Simulation summary

YCuPb (No. 186), (10-10) facet, slab thickness = 7.9 Å by r2SCAN+rVV10 -> density of states within about 0.2 eV of the Fermi energy 0.529 states/eV per atom
ordered Hg0.25Zn0.75S0.5Se0.5 (No. 156), neutral Se on the S site (site 2 of 4), relative to the pure elements, supercell of 48 atoms by HSE06 hybrid DFT (remark: doubtful: it includes the strain energy of another functional's geometry) -> defect formation enthalpy ΔHf 0.16 eV
Ba3Cu2O5, (010) film, thickness ≈ 8 Å, indices referred to the ordered cell, Pb substituted for the outermost Ba by HSE06 hybrid DFT -> magnetic moment 0.10 μB per atom
Hf2PtNiSi2 (No. 160), (11-20) facet, slab thickness = 8.3 Å by HSE06 hybrid DFT -> calculated lowest direct band-gap energy E_dir 0.433 eV
La7Pt28Al20Sn (No. 148) by r2SCAN meta-GGA -> lattice parameter a 11.33 Å, unit cell dimension c 27.02 Å
Y8Pt3PSe4 (R-3m) by r2SCAN meta-GGA -> density of states within about 0.4 eV of the Fermi energy 0.620 states/eV per atom
La3RhIn3Sn2 (No. 189), (10-10) facet, slab thickness = 13.3 Å by r2SCAN meta-GGA -> mean nearest-neighbour distance 2.951 Å, height difference between the highest and lowest nuclei in the film 11.59 Å, shortest nearest-neighbor distance 2.813 Å
Na2RhF6 (No. 162) by DFT-LDA -> maximum site-projected spin moment 0.629 μ_B
In4BiTe3 (No. 139), neutral vacancy on the In sublattice (next to 1 Bi and 5 Te), periodic cell with 32 atoms by AM05 -> density of states within about 0.4 eV of the Fermi energy 0.356 states/eV per atom
ordered Mg0.75Hg0.25Te0.5Se0.5 (No. 35) by DFT (PBEsol) (remark: doubtful) -> average high-frequency dielectric constant 6.911, direction-averaged n(0) 2.629
HfTaSn2S8 (C2/m), Ge substituting for Sn, 1 in 4 by rVV10 -> substitution energy 0.55 eV
ordered Mg0.5Hg0.25Zn0.25Se (No. 121) by PET-OMat-S (machine-learned potential) -> arithmetic mean of the Voigt and Reuss shear moduli 17.81 GPa, Hill-averaged Young's modulus 47.41 GPa, stiffness matrix element C11 61.91 GPa, stiffness matrix element C12 39.86 GPa, stiffness matrix element C13 39.38 GPa, stiffness matrix element C33 59.57 GPa
SbBO3 (P-1), sheet, 1 layer by DFT-LDA -> E_vac − E_VBM 6.12 eV
W2Ir3Zn (No. 123), Ga-on-Zn substitution, substitution level 1/4 by DFT (PBEsol) -> density of states within about 0.4 eV of the Fermi energy 0.433 states/eV per atom
Fe2Rh8Zn2Sn3Pb (No. 139) by DFT (PBEsol) -> calculated Eg 0.00 eV
LaFeSi3 (I4mm) by DFT (PBEsol) -> lowest Γ-point phonon frequency excluding acoustic modes (imaginary reported as negative) 150.7 1/cm